DFT results

Compound & Case & Functional & Remark & Result \\
\hline
α-cristobalite SiO₂(101) surface with 4.9 single silanol groups/nm² & reaction La-O-H* + LaCp3 → La-O-La(C5H5)2* + CpH (next cycle's ligand exchange; following O-H* + LaCp3 → O-La(C5H5)2* + CpH and then O-La(C5H5)2* + H2O → O-La(C5H5)(OH)* + CpH and then O-La(C5H5)(OH)* + H2O → O-La(OH)2* + CpH; the grafted La is bonded to two O and two OH of the surface), simulation box cross-sectional area: 1.63 nm2 & r²SCAN+rVV10 & the reference surface relaxed to a lower form; the starting fragment isn't quite the equation's & highest occupied level of the slab (after the step, with any gaseous product gone, relative to vacuum) -5.81 eV; lowest unoccupied level of the slab (after the step, with any gaseous product gone, relative to vacuum) -1.75 eV; change in the cell's outward dipole (after the step, with any gaseous product gone, from the surface before the step) -0.15 e Å \\
H-covered Ge(110) with one adatom bound to each topmost Ge & etch step F2(g) → 2 F (together on the site's own Ge), with the surface's Ge-Ge (the named bond) and Ge-F parted, and Ge-F formed (the first reaction of F2 near the Ge-Ge back bond of (*Ge)(*GeH)2GeF), simulation box with 1.36 nm² in-plane area & r²SCAN+rVV10 & its k-points omit Γ, so the gap may be too wide & highest occupied level of the slab (before the step, relative to vacuum) -5.18 eV; lowest unoccupied level of the slab (before the step, relative to vacuum) -3.05 eV \\
(0001) face of β-Si₃N₄ bearing 6.0 NH₂ and 6.0 NH per 100 Å² & reaction N-Ta(NMe2)4* + N2H4 → N-Ta(NMe2)3(NHNH2)* + HNMe2 (co-reactant's ligand exchange; following N-H* + Ta(NMe2)5 → N-Ta(NMe2)4* + HNMe2; the grafted Ta is bonded to one NH of the surface), simulation box cross-sectional area: 1.50 nm2 & r²SCAN+rVV10 & - & highest occupied level of the slab (before the step, relative to vacuum) -4.37 eV; lowest unoccupied level of the slab (before the step, relative to vacuum) -0.96 eV; change in the cell's outward dipole (at the transition state, from the surface before the step) 0.32 e Å \\